Calculated properties

a Ge•(Si₂Ge) dangling bond near the relaxed Si<sub>0.5</sub>Ge<sub>0.5</sub>(001)/SiO<sub>2</sub> boundary (0.9 Å into the Si0.5Ge0.5 from interface 1, total charge 0, reaction: Ge• + HCl → Ge-Cl + H) was studied in LC-ωPBE (remark: one path at one site in one model; the released atom ends up bonded, not free; an end point may not be fully relaxed; the path dips below its start; not checked against measurements), where its initial-state energy relative to the isolated neutral dangling bond and gas-phase HCl equals 1.02 eV.

the •Ge≡Ge3 defect near the Al<sub>2</sub>O<sub>3</sub>/Ge(001) interface (0.6 Å into the Ge from interface 2, the lower (001) face of Ge against Al2O3, total charge 0, reaction: among the atoms of Ge• + HCl, a step that breaks O-Al, Al-Cl, O-H and Al-Cl and forms Ge-Cl, Ge-H and Al-O) was studied in HSE06 (remark: one path at one site in one model; not checked against measurements), where its initial-state energy relative to the isolated neutral dangling bond and gas-phase HCl equals -1.07 eV and its ΔE<sub>FS</sub> vs. DB⁰ + HCl(g) equals 1.03 eV.

the O_3≡Ge• center near the Ge(001)/nitrided GeO<sub>2</sub> interface (5.1 Å into the amorphous GeO2 from interface 1, total charge 0, reaction: Ge• + HCl → Ge-Cl + H) was studied in RPBE (remark: one path at one site in one model; the released atom ends up bonded, not free; not checked against measurements), where its initial-state energy relative to the isolated neutral dangling bond and gas-phase HCl equals 1.10 eV, its energy of the transition state with respect to the neutral dangling bond plus free HCl equals 2.09 eV and its ΔE<sub>FS</sub> vs. DB⁰ + HCl(g) equals 0.99 eV.